Relaxed structures from a DFT study of these cases:
- an O vacancy with added H near the interface of SiO2 on Si(001)
- an O vacancy near the interface of SiO2 on Si(001)

They can include metastable forms and reference structures, such as a clean host or a free molecule. Learned potentials proposed many of the starting structures, and made any amorphous part.

A periodic cell (H6O85Si166, charge +1, net moment 1 μB), relaxed in HSE06:
257
Lattice="12.1738 0 0 0 12.1738 0 -0.3008 0.1299 29.8115" pbc="T T T"
O 5.969 6.104 0.143
Si 9.301 11.201 0.094
O 3.788 1.36 0.227
Si 2.497 8.927 0.382
O 10.392 10.094 0.507
Si 2.244 0.895 0.582
Si 11.742 7.682 0.624
Si 5.279 1.879 0.679
Si 11.882 3.889 0.732
Si 4.485 5.56 0.661
Si 7.077 10.539 0.665
Si 9.522 3.264 0.85
Si 7.434 6.652 0.757
O 9.793 0.332 0.89
Si 2.328 10.951 1.687
Si 3.508 7.333 1.847
Si 6.089 0.063 1.944
Si 10.906 9.421 1.932
Si 1.098 2.425 1.961
Si 4.824 3.713 2.046
Si 8.402 4.946 2.035
Si 12.086 5.86 1.971
Si 7.177 8.602 2.007
Si 9.632 1.368 2.159
Si 0.514 10.398 3.171
Si 4.157 11.545 3.167
Si 2.914 3.135 3.308
Si 1.743 6.632 3.264
Si 5.296 8.005 3.284
Si 7.801 0.673 3.426
Si 11.547 1.755 3.421
Si 6.628 4.271 3.409
Si 10.236 5.543 3.381
Si 9.045 9.086 3.358
Si 3.529 1.218 4.566
Si 1.109 8.537 4.556
Si 10.86 3.66 4.677
Si 2.357 4.91 4.721
Si 5.977 6.164 4.654
Si 4.73 9.804 4.662
Si 8.434 10.96 4.683
Si 12.11 12.102 4.717
Si 7.197 2.47 4.783
Si 9.64 7.325 4.772
Si 1.758 0.613 6.018
Si 5.319 1.834 6.019
Si 0.504 4.298 6.036
Si 11.506 7.966 6.031
Si 2.905 9.157 5.994
Si 6.582 10.372 6.026
Si 9.051 3.075 6.076
Si 4.184 5.528 6.05
Si 7.784 6.733 6.069
Si 10.25 11.56 6.055
Si 9.655 1.237 7.401
Si 1.125 2.459 7.37
Si 4.762 3.676 7.386
Si 8.415 4.903 7.419
Si 12.087 6.128 7.392
Si 3.55 7.356 7.392
Si 7.19 8.562 7.418
Si 10.86 9.758 7.425
Si 2.331 10.973 7.391
Si 5.968 12.203 7.388
Si 7.805 0.654 8.739
Si 11.476 1.872 8.747
Si 2.938 3.087 8.743
Si 6.583 4.281 8.763
Si 10.254 5.529 8.753
Si 1.733 6.731 8.756
Si 5.371 7.95 8.778
Si 9.024 9.155 8.781
Si 0.504 10.405 8.769
Si 4.148 11.588 8.753
Si -0.097 0.073 10.123
Si 3.537 1.261 10.103
Si 7.215 2.473 10.123
Si 10.879 3.705 10.115
Si 2.356 4.908 10.12
Si 5.971 6.104 10.139
Si 9.621 7.316 10.14
Si 1.098 8.557 10.1
Si 4.766 9.786 10.122
Si 8.418 11.015 10.105
Si 2.923 9.164 11.442
Si 1.716 0.689 11.494
Si 5.368 1.868 11.454
Si 9.044 3.121 11.477
Si 0.547 4.294 11.481
Si 4.152 5.513 11.527
Si 7.799 6.695 11.514
Si 11.454 7.939 11.473
Si 6.591 10.428 11.467
Si 10.237 11.654 11.463
Si 5.983 0.084 12.842
Si 9.659 1.321 12.839
Si -0.061 6.111 12.827
Si 3.506 7.375 12.847
Si 7.171 8.576 12.78
Si 10.816 9.797 12.77
Si 2.312 10.991 12.771
Si 1.154 2.511 12.914
Si 4.783 3.658 12.863
Si 8.428 4.883 12.929
Si 5.346 8.021 14.147
Si 8.968 9.241 14.111
Si 0.485 10.355 14.096
Si 4.119 11.594 14.132
Si 7.809 0.795 14.19
Si 11.462 1.932 14.245
Si 10.332 5.516 14.217
Si 1.714 6.728 14.249
Si 3.021 3.046 14.303
Si 6.56 4.25 14.287
Si 9.712 7.446 15.414
Si 8.345 11.101 15.448
Si -0.106 12.181 15.433
Si 5.947 6.204 15.46
Si 4.752 9.824 15.539
Si 3.578 1.138 15.64
Si 2.471 4.935 15.612
Si 1.041 8.578 15.564
Si 10.873 3.721 15.709
Si 7.141 2.447 15.794
Si 7.91 6.67 16.598
Si 10.264 11.473 16.72
Si 1.778 0.124 16.82
Si 2.827 9.376 16.83
Si 6.399 10.987 16.774
Si 0.653 4.346 16.942
Si 11.235 8.504 16.878
Si 5.522 1.113 17.022
Si 8.829 3.643 17.015
Si 4.296 5.603 17.002
O 8.263 5.168 17.127
O 10.713 9.994 17.252
O 2.32 10.841 17.338
O 0.296 5.774 17.631
H 4.793 4.378 17.696
O 7.797 7.731 17.831
H 10.02 0.185 17.891
O 1.304 0.795 18.225
O 1.077 3.379 18.188
O 3.086 8.444 18.174
O 6.782 10.219 18.188
O 11.338 7.903 18.394
O 9.022 3.319 18.623
Si 4.145 7.306 18.662
Si 6.99 8.733 18.782
Si 11.66 6.408 18.864
O 5.536 8.071 19.024
Si 1.607 2.132 19.055
O 10.288 5.611 19.116
Si 4.649 1.452 19.26
O 3.21 2.242 19.297
Si 9.612 4.309 19.773
O 4.418 12.121 19.87
O 3.708 6.68 20.13
O 7.865 8.879 20.137
O 0.414 6.4 20.17
O 5.629 2.27 20.28
O 0.774 2.023 20.442
O 10.769 3.499 20.522
H 2.256 10.976 20.576
O 8.541 4.864 20.86
O 6.078 5.753 20.893
O 8.564 11.289 21.015
O 10.551 0.929 21.065
H 2.281 8.154 21.086
Si 3.558 11.422 21.066
O 8.014 1.653 21.182
Si 11.522 2.235 21.158
Si 4.659 6.347 21.407
Si 8.171 9.783 21.429
Si 9.081 0.52 21.612
Si 6.548 2.167 21.608
Si 0.538 6.941 21.672
O 4.361 10.156 21.686
Si 7.245 5.078 21.773
O 1.64 8.112 21.798
O 11.282 7.507 22.162
O 4.993 7.705 22.209
O 3.381 0.309 22.272
O 6.731 3.635 22.293
O 9.396 9.253 22.329
O 3.987 5.252 22.389
O 6.851 9.682 22.356
O 0.869 5.665 22.598
Si 5.319 9.235 22.561
O 5.881 1.154 22.696
O 11.75 2.621 22.716
O 3.852 2.668 23.14
O 7.473 6.117 23.055
O 9.075 0.45 23.23
Si 4.348 1.143 23.249
Si 10.416 8.368 23.176
Si 3.813 4.192 23.602
Si 10.884 3.549 23.748
Si 1.039 5.277 24.145
O 9.525 7.363 24.126
O 11.365 9.209 24.184
O 5.124 9.356 24.189
O 2.376 4.407 24.293
Si 8.135 6.667 24.403
O 11.335 0.329 24.476
Si 9.842 0.936 24.554
O 4.273 0.486 24.734
O 9.962 2.553 24.658
O -0.234 4.402 24.65
O 4.96 4.391 24.749
O 1.164 6.621 25.019
O 1.737 11.986 25.011
O 4.925 6.896 25.087
O 7.263 8.122 25.354
Si 5.486 8.357 25.381
O 8.201 5.505 25.481
Si 0.252 12.208 25.611
O 9.072 0.37 25.844
Si 11.292 9.401 25.8
Si 3.134 12.234 25.806
Si 4.873 5.497 25.919
O 9.695 9.346 26.077
O -0.23 10.797 26.287
Si 1.193 7.327 26.466
O 2.429 8.379 26.485
Si 8.194 9.128 26.524
O 0.347 1.343 26.583
O -0.176 8.185 26.594
O 7.476 10.573 26.584
O 3.529 5.279 26.725
O 3.435 10.89 26.659
O 2.936 1.29 26.846
O 4.977 8.861 26.823
Si 7.618 5.034 26.936
O 6.103 5.597 26.955
O 7.441 3.45 27.113
Si 8.245 11.961 27.081
Si 3.452 9.383 27.235
Si 1.579 1.883 27.522
O 1.315 6.17 27.609
O 7.259 0.919 27.666
O 1.769 3.502 27.674
Si 2.421 4.988 27.855
O 8.136 8.278 27.864
O 8.606 5.706 28.018
Si 7.267 2.398 28.347
O 9.207 11.52 28.296
O 3.1 9.311 28.814
O 1.236 1.164 28.927
Si 8.712 7.109 28.878
H -0.184 4.257 29.137
O 5.872 2.479 29.176
H 6.003 10.424 29.226
O 8.515 2.756 29.299
O 3.17 5.186 29.268
O 10.252 7.441 29.308
O 0.689 8.451 29.799

A periodic cell (H6O86Si166), relaxed in r2SCAN:
258
Lattice="12.1738 0 0 0 12.1738 0 -0.3008 0.1299 29.8115" pbc="T T T"
O 0.967 8.332 0
O 5.974 6.075 0.103
Si 9.36 11.253 0.112
O 3.812 1.394 0.212
Si 2.464 8.953 0.403
Si 2.262 0.929 0.54
O 10.42 10.094 0.479
Si 4.486 5.557 0.639
Si 11.729 7.681 0.631
Si 7.116 10.57 0.631
Si 5.291 1.927 0.699
Si 11.91 3.914 0.731
Si 7.462 6.623 0.674
Si 9.562 3.289 0.892
O 9.879 0.311 1.01
Si 2.325 10.986 1.68
Si 3.52 7.345 1.825
Si 6.115 0.085 1.925
Si 1.117 2.439 1.95
Si 7.205 8.594 1.934
Si 10.909 9.435 1.924
Si 8.415 4.971 2.035
Si 12.103 5.873 1.982
Si 4.823 3.741 2.071
Si 9.662 1.4 2.217
Si 4.174 11.566 3.147
Si 5.326 8.015 3.243
Si 0.516 10.422 3.164
Si 2.92 3.146 3.317
Si 1.766 6.646 3.26
Si 9.041 9.098 3.332
Si 7.806 0.694 3.435
Si 11.582 1.788 3.449
Si 6.644 4.29 3.412
Si 10.249 5.56 3.387
Si 1.125 8.555 4.544
Si 3.546 1.226 4.564
Si 5.993 6.185 4.644
Si 4.752 9.81 4.631
Si 10.877 3.685 4.695
Si 2.365 4.923 4.724
Si 8.443 10.967 4.671
Si -0.048 12.115 4.723
Si 7.205 2.487 4.79
Si 9.653 7.349 4.762
Si 1.78 0.615 6.019
Si 5.332 1.841 6.022
Si 0.521 4.312 6.049
Si 4.202 5.535 6.042
Si 11.522 7.977 6.022
Si 2.93 9.162 5.975
Si 6.595 10.375 6.014
Si 10.261 11.563 6.049
Si 9.065 3.079 6.081
Si 7.801 6.742 6.062
Si 9.669 1.235 7.4
Si 1.142 2.461 7.371
Si 4.776 3.683 7.384
Si 8.428 4.91 7.416
Si -0.074 6.142 7.394
Si 3.566 7.361 7.381
Si 7.204 8.566 7.412
Si 10.878 9.762 7.421
Si 2.356 10.972 7.383
Si 5.984 12.201 7.382
Si 7.821 0.646 8.737
Si 11.493 1.864 8.746
Si 2.955 3.085 8.743
Si 6.598 4.279 8.762
Si 10.269 5.529 8.752
Si 1.752 6.733 8.751
Si 5.387 7.946 8.771
Si 9.041 9.153 8.776
Si 0.529 10.401 8.761
Si 4.17 11.58 8.751
Si -0.077 0.06 10.121
Si 3.559 1.253 10.095
Si 7.23 2.466 10.119
Si 10.896 3.699 10.109
Si 2.371 4.906 10.116
Si 5.985 6.1 10.137
Si 9.634 7.312 10.139
Si 1.121 8.556 10.097
Si 4.783 9.773 10.122
Si 8.432 11.006 10.105
Si 2.946 9.145 11.448
Si 1.744 0.668 11.486
Si 5.388 1.852 11.452
Si 9.061 3.11 11.47
Si 0.565 4.285 11.476
Si 4.168 5.502 11.526
Si 7.812 6.686 11.513
Si 11.476 7.934 11.462
Si 6.607 10.405 11.468
Si 10.256 11.636 11.462
Si 5.993 0.059 12.837
Si 9.678 1.307 12.83
Si -0.037 6.11 12.815
Si 7.185 8.557 12.794
Si 10.829 9.776 12.773
Si 2.331 10.969 12.775
Si 1.184 2.492 12.896
Si 4.805 3.644 12.857
Si 8.445 4.872 12.923
Si 3.53 7.355 12.861
Si 8.987 9.207 14.126
Si 0.497 10.334 14.095
Si 4.137 11.56 14.143
Si 7.826 0.759 14.172
Si 11.495 1.915 14.22
Si 10.354 5.521 14.194
Si 5.372 7.987 14.173
Si 3.046 3.019 14.294
Si 6.58 4.23 14.286
Si 1.733 6.704 14.257
Si 9.718 7.413 15.444
Si 8.364 11.075 15.446
Si -0.102 12.164 15.425
Si 5.978 6.169 15.493
Si 3.587 1.11 15.64
Si 10.927 3.727 15.649
Si 2.501 4.899 15.61
Si 1.048 8.555 15.565
Si 4.771 9.789 15.563
Si 7.155 2.405 15.765
Si 7.94 6.602 16.659
Si 10.276 11.451 16.728
Si 1.77 0.112 16.819
Si 2.825 9.361 16.832
Si 6.437 10.937 16.791
Si 8.899 3.571 16.906
Si 0.685 4.338 16.947
Si 11.248 8.475 16.894
Si 5.537 1.059 17.009
Si 4.305 5.585 17.017
O 8.304 5.082 17.153
O 10.732 9.971 17.264
O 2.317 10.83 17.338
O 0.412 5.793 17.627
H 4.791 4.36 17.722
H 10.032 0.166 17.896
O 7.833 7.638 17.914
O 1.254 0.772 18.217
O 1.039 3.36 18.21
O 3.054 8.433 18.179
O 6.88 10.173 18.191
O 9.257 3.128 18.444
O 11.35 7.864 18.406
Si 4.131 7.303 18.661
Si 7.015 8.684 18.825
Si 11.734 6.374 18.869
O 10.401 5.493 19.044
O 5.521 8.09 18.973
Si 1.579 2.1 19.063
Si 4.608 1.358 19.211
O 3.191 2.19 19.254
Si 9.679 4.17 19.623
O 4.336 12.026 19.81
O 3.71 6.676 20.11
O 5.617 2.148 20.206
O 0.471 6.409 20.186
O 7.827 8.812 20.213
O 8.394 4.655 20.444
O 0.784 1.987 20.47
O 10.757 3.426 20.533
H 2.132 11.027 20.58
O 6.05 5.715 20.81
O 10.588 0.873 21.145
O 7.997 1.472 21.073
O 8.714 11.145 21.125
Si 3.466 11.402 21.05
Si 11.533 2.2 21.206
H 2.142 8.467 21.245
Si 4.672 6.353 21.386
Si 6.553 2.037 21.521
Si 7.259 4.935 21.536
Si 8.108 9.702 21.535
Si 9.104 0.441 21.648
Si 0.551 6.942 21.705
O 4.17 10.084 21.674
O 11.32 7.671 22.038
O 1.804 7.93 21.964
O 6.736 3.521 22.137
O 3.349 0.353 22.208
O 5.053 7.698 22.188
O 3.977 5.241 22.329
O 6.697 9.838 22.303
O 9.175 9.032 22.527
O 5.863 1.078 22.641
Si 5.217 9.253 22.579
O 11.771 2.641 22.745
O 0.728 5.655 22.662
O 7.771 5.854 22.771
Si 4.337 1.139 23.214
O 3.892 2.684 23.172
O 9.957 4.565 23.206
Si 10.388 8.241 23.217
O 9.013 0.53 23.265
Si 3.857 4.232 23.586
Si 10.982 3.505 23.867
Si 8.951 5.654 23.861
O 9.752 7.033 24.099
Si 1.052 5.291 24.196
O 11.281 9.156 24.22
O 4.969 9.429 24.18
O 2.433 4.485 24.295
O 11.285 0.239 24.461
Si 9.83 0.928 24.591
O 4.242 0.451 24.684
O 5.025 4.511 24.681
O 10.07 2.517 24.759
O -0.115 4.313 24.764
O 1.128 6.657 25.039
O 1.688 12.001 24.959
O 4.797 7.053 25.124
O 8.381 5.121 25.268
Si 5.423 8.508 25.439
O 7.051 8.497 25.592
Si 0.211 12.163 25.605
Si 11.169 9.383 25.831
Si 3.078 12.281 25.759
O 9.046 0.432 25.89
Si 4.933 5.623 25.856
O 9.575 9.432 26.088
O -0.252 10.755 26.299
Si 1.106 7.378 26.482
O 2.249 8.525 26.499
O 0.305 1.323 26.564
O 11.852 8.139 26.634
Si 8.06 9.264 26.612
O 2.902 1.401 26.727
Si 7.738 5.075 26.742
O 6.268 5.744 26.748
O 3.297 11.01 26.728
O 3.66 5.266 26.765
O 7.439 10.747 26.819
O 4.809 8.979 26.867
O 7.449 3.551 27.179
Si 3.314 9.482 27.25
Si 8.264 12.09 27.183
Si 1.55 1.934 27.454
O 1.741 3.556 27.613
O 1.371 6.216 27.601
O 7.261 1.034 27.758
Si 2.466 5.014 27.814
O 8.722 5.871 27.762
O 8.161 8.466 28.012
Si 7.279 2.517 28.401
O 9.316 11.727 28.357
Si 8.733 7.152 28.789
O 3.018 9.383 28.84
O 1.267 1.217 28.882
H -0.164 4.284 29.134
O 5.888 2.616 29.241
H 6.028 10.483 29.2
O 8.557 2.799 29.344
O 3.155 5.158 29.276
O 10.264 7.426 29.319

A periodic cell (H7O85Si166, charge -1), relaxed in r2SCAN:
258
Lattice="12.1738 0 0 0 12.1738 0 -0.3008 0.1299 29.8115" pbc="T T T"
O 0.974 8.348 0.014
O 5.973 6.102 0.114
Si 9.369 11.272 0.103
O 3.819 1.407 0.215
Si 2.473 8.967 0.403
Si 2.267 0.948 0.54
O 10.425 10.111 0.482
Si 4.482 5.582 0.64
Si 11.735 7.699 0.639
Si 7.124 10.586 0.624
Si 5.299 1.947 0.688
Si 11.912 3.928 0.734
Si 7.46 6.651 0.682
Si 9.562 3.305 0.894
O 9.884 0.324 1.013
Si 2.331 11.002 1.676
Si 3.523 7.363 1.835
Si 6.122 0.102 1.916
Si 7.203 8.617 1.942
Si 10.912 9.454 1.926
Si 1.121 2.454 1.952
Si 8.416 4.989 2.034
Si 12.107 5.887 1.986
Si 4.826 3.758 2.064
Si 9.667 1.414 2.218
Si 4.182 11.579 3.141
Si 5.329 8.03 3.249
Si 0.523 10.435 3.162
Si 2.927 3.158 3.314
Si 1.769 6.657 3.264
Si 9.045 9.111 3.333
Si 7.81 0.704 3.432
Si 11.587 1.798 3.45
Si 6.647 4.301 3.408
Si 10.251 5.57 3.387
Si 1.126 8.565 4.543
Si 3.552 1.236 4.559
Si 5.996 6.194 4.643
Si 4.753 9.824 4.632
Si 10.879 3.693 4.694
Si 2.369 4.931 4.724
Si 8.445 10.978 4.671
Si -0.043 12.124 4.722
Si 7.208 2.497 4.786
Si 9.654 7.358 4.761
Si 1.786 0.622 6.015
Si 5.337 1.844 6.02
Si 0.524 4.317 6.047
Si 4.206 5.54 6.04
Si 11.524 7.984 6.02
Si 2.931 9.17 5.972
Si 6.599 10.38 6.013
Si 10.266 11.569 6.047
Si 9.068 3.084 6.08
Si 7.804 6.746 6.061
Si 9.673 1.239 7.4
Si 1.146 2.465 7.367
Si 4.78 3.685 7.381
Si 8.431 4.912 7.416
Si -0.073 6.146 7.39
Si 3.567 7.364 7.376
Si 7.205 8.569 7.411
Si 10.879 9.767 7.42
Si 2.359 10.978 7.38
Si 5.99 12.204 7.38
Si 7.827 0.642 8.737
Si 11.499 1.864 8.745
Si 2.96 3.084 8.738
Si 1.754 6.734 8.745
Si 4.176 11.577 8.746
Si 6.602 4.276 8.761
Si 10.273 5.531 8.751
Si 5.387 7.943 8.766
Si 9.043 9.152 8.774
Si 0.533 10.404 8.756
Si -0.072 0.058 10.119
Si 3.564 1.248 10.088
Si 7.234 2.459 10.117
Si 10.901 3.699 10.106
Si 2.373 4.905 10.107
Si 5.983 6.096 10.132
Si 9.638 7.312 10.139
Si 1.125 8.558 10.089
Si 4.782 9.766 10.117
Si 8.435 11 10.107
Si 5.389 1.843 11.448
Si 2.946 9.136 11.447
Si 1.754 0.658 11.481
Si 9.067 3.103 11.464
Si 0.573 4.278 11.472
Si 4.165 5.494 11.521
Si 7.81 6.682 11.506
Si 11.486 7.935 11.456
Si 6.605 10.393 11.463
Si 10.263 11.625 11.46
Si 9.681 1.295 12.822
Si 4.799 3.633 12.85
Si -0.02 6.11 12.802
Si 7.184 8.549 12.794
Si 10.841 9.768 12.78
Si 2.334 10.958 12.776
Si 5.979 12.213 12.83
Si 1.196 2.479 12.888
Si 8.441 4.864 12.909
Si 3.531 7.346 12.859
Si 7.816 0.738 14.143
Si 8.992 9.194 14.121
Si 0.512 10.321 14.111
Si 11.509 1.892 14.203
Si 10.36 5.52 14.155
Si 5.369 7.98 14.176
Si 4.13 11.54 14.157
Si 3.051 2.995 14.301
Si 6.571 4.226 14.271
Si 1.744 6.686 14.264
Si 9.735 7.396 15.428
Si 8.363 11.066 15.427
Si -0.097 12.151 15.441
Si 5.983 6.166 15.491
Si 10.931 3.721 15.586
Si 2.519 4.876 15.617
Si 1.078 8.538 15.58
Si 4.774 9.773 15.581
Si 3.564 1.077 15.66
Si 7.114 2.368 15.72
Si 7.962 6.581 16.647
Si 10.268 11.435 16.722
Si 8.883 3.52 16.786
Si 6.454 10.919 16.792
Si 1.75 0.074 16.879
Si 0.675 4.31 16.918
Si 11.266 8.46 16.881
Si 2.852 9.318 16.885
Si 5.513 1.031 17.023
O 8.269 5.023 17.038
Si 4.335 5.551 17.029
O 10.727 9.95 17.239
O 2.312 10.786 17.371
O 0.447 5.777 17.586
H 4.84 4.304 17.679
H 10.019 0.136 17.896
O 7.915 7.612 17.909
O 0.97 3.296 18.157
O 3.128 8.368 18.208
O 6.956 10.151 18.164
O 1.204 0.718 18.274
O 9.275 3.041 18.289
O 11.39 7.847 18.385
Si 4.237 7.258 18.7
O 10.323 5.479 18.777
Si 11.689 6.319 18.797
Si 7.109 8.67 18.826
O 5.613 8.08 18.942
Si 1.498 2.083 19.09
Si 4.514 1.316 19.215
O 3.115 2.182 19.235
Si 9.606 4.17 19.431
O 4.201 11.988 19.784
O 8.264 4.641 20.127
O 5.527 2.083 20.19
O 0.313 6.231 20.175
O 3.925 6.612 20.166
O 7.917 8.839 20.204
O 10.757 3.527 20.329
O 0.704 2.051 20.501
H 2.089 10.887 20.647
O 7.863 1.364 21.04
O 6.323 5.679 21.069
H 2.601 7.605 21.072
Si 3.407 11.345 21.076
O 10.501 1.007 21.151
Si 11.419 2.352 21.181
O 8.82 11.121 21.214
Si 6.451 1.989 21.521
Si 4.921 6.271 21.47
Si 0.569 6.932 21.61
O 1.842 7.915 21.584
Si 8.181 9.677 21.571
Si 9.055 0.478 21.669
Si 7.618 4.671 21.664
O 4.251 10.117 21.699
O 11.453 7.816 21.997
O 6.548 3.458 22.131
O 3.245 0.327 22.209
H 8.793 3.736 22.164
O 5.089 7.697 22.231
O 6.761 9.814 22.316
O 4.033 5.233 22.353
O 5.76 0.99 22.615
O 0.716 5.7 22.648
O 9.203 8.944 22.568
Si 5.272 9.251 22.591
O 11.532 2.933 22.68
O 8.108 5.819 22.782
Si 4.255 1.104 23.205
O 3.831 2.656 23.209
Si 10.493 8.24 23.214
O 8.961 0.606 23.284
Si 3.864 4.217 23.59
Si 10.769 3.775 23.872
Si 9.232 5.551 23.914
O 10.05 6.963 24.103
Si 1.041 5.315 24.178
O 11.322 9.233 24.21
O 5.009 9.441 24.194
O 2.43 4.519 24.279
O 11.266 0.394 24.452
Si 9.795 1.06 24.579
O 4.19 0.424 24.685
O 9.958 2.651 24.743
O 5.012 4.482 24.718
O -0.139 4.367 24.754
O 1.147 6.69 25.022
O 1.64 12.037 24.983
O 4.812 7.055 25.148
O 8.462 5.22 25.322
Si 5.439 8.512 25.448
O 7.063 8.494 25.623
Si 0.16 12.245 25.604
Si 3.038 0.119 25.771
Si 11.177 9.432 25.814
O 9.064 0.51 25.902
Si 4.945 5.617 25.865
O 9.583 9.422 26.073
O 11.852 10.84 26.292
Si 1.114 7.406 26.459
O 2.272 8.537 26.495
O 0.278 1.383 26.591
O 11.881 8.204 26.628
Si 8.077 9.279 26.612
O 2.883 1.421 26.738
Si 7.768 5.098 26.748
O 3.67 5.29 26.791
O 6.279 5.731 26.763
O 7.471 10.773 26.806
O 3.265 11.03 26.752
O 4.821 9.01 26.871
O 7.488 3.561 27.175
Si 3.323 9.497 27.249
Si 8.283 12.123 27.171
Si 1.537 1.971 27.461
O 1.74 3.587 27.637
O 1.365 6.247 27.593
O 7.263 1.041 27.775
Si 2.461 5.049 27.814
O 8.709 5.876 27.83
O 8.182 8.504 28.031
Si 7.289 2.534 28.392
O 9.329 11.751 28.355
Si 8.734 7.183 28.806
O 3.029 9.384 28.846
O 1.263 1.247 28.894
H -0.162 4.299 29.138
O 5.894 2.642 29.235
H 6.032 10.492 29.197
O 3.137 5.199 29.289
O 10.268 7.445 29.337
O 8.556 2.804 29.357
